Calculated properties

hybrid DFT (HSE06) run on interstitial O near the interface of HfO₂/SiO₂ on Si(001), 0.6 Å from interface 1 into the Si, upper Si(001)–SiO₂ interface, q = 0: bonded to 2 Si, q = -2: bonded to 2 Si (remark: one site in one model; its rebonding leaves an atom further out short of a bond; its depth differs with its charge) finished: length of the O atom's shortest bond, to Si (charge state -2) = 1.647 Å, intrinsic atomic orbital (IAO) charge of the O atom (charge state -2) = -0.95 e